Calculated properties

| compound | symmetry | system | theory | remark | result |
|---|---|---|---|---|---|
| AcSF | P4/nmm, #129 | Zr substituting for Ac | r²SCAN with HSE06 band edges | further charges may be stable | zero phonon line (hole capture at charge 0) 2.35 eV; relaxation energy (hole capture at charge 0) 0.62 eV; mean phonon energy (hole capture at charge 0) 30 meV; lower bound on the Huang Rhys factor (hole capture at charge 0) 20.4; classical barrier to nonradiative capture (hole capture at charge 0) 1.21 eV; emission peak if radiative (hole capture at charge 0) 1.73 eV |
| Ag2FeSnS4(0 0 1) slab | I-42m, #121 | outermost layer half a plane of Ag, subsurface 2 S, pattern: 2 of 2 that end so, from the bulk band edges | DFT-r2SCAN | - | electron affinity 4.11 eV |
| Mg6ZrO8 | Fm-3m, #225 | F substituting for O, at (0.24, 0, 0) on a 24e lattice site | r²SCAN with HSE06 band edges | further charges may be stable; The perfect crystal gains by a distortion that a defect or a carrier set off in another calculation, so it is probably unstable at 0 K, and these numbers are for the undistorted form | unpaired electrons (charge +1) 0.00; unpaired electrons (charge 0) 1 |
| 3R-MoSeS | - | Nb substituting for Mo, under the most favorable growth conditions for the defect | r²SCAN+rVV10 with HSE06 band edges | - | formation energy with Fermi level in mid gap -0.40 eV |
| Sc2TeSe2 | Immm, #71 | Se vacancy defect | DD-RSH-CAM | further charges may be stable | transition level above valence band (+2/0) 1.23 eV; transition level below conduction band (+2/0) 0.28 eV |
| KCr4O8 | I4/m | (100) surface, ending in half a plane of K over O | DFT-r2SCAN | - | moment within spheres of topmost atoms (Cr) 2.14 μB |
| ordered HgTe0.25Se0.75(0 1 0) slab | Pmn21, #31 | outermost layer HgTe, subsurface HgSe | r²SCAN+rVV10 | - | surface energy 0.24 J/m2 |
| ordered Hf0.5Zr2Ti0.5Si2(1 0 0) slab | P4/m, #83 | outermost layer Hf, subsurface Si and, on the other side, outermost layer Si, subsurface Zr, Zr, Si and Ti | DFT-r2SCAN | - | mean surface energy 2.20 J/m²; mean tensile surface stress averaged over directions 1.7 N/m |
| CaCu2Ge2(1 0 1) slab | I4/mmm, #139 | outermost layer half a plane of Ca, subsurface Cu | DFT-r2SCAN | - | tensile surface stress averaged over directions 0.6 N/m |
| Pd4S | P-421c, #114 | neutral S vacancy defect, at the S-rich extreme | DFT-r2SCAN | - | unrelaxed formation energy 2.85 eV; change of net moment 0.0 μB |
| ZnxMg1−xV2O4 (x = 0.125) | I41/a, #88 | random-alloy phase | DFT-HSE06 | - | theoretical band gap 2.79 eV |
| LaYTe3 | Cmcm, #63 | Zr substituting for Y, under the most favorable growth conditions for the defect | r²SCAN+rVV10 with HSE06 band edges | - | formation energy with Fermi level in mid gap 0.07 eV |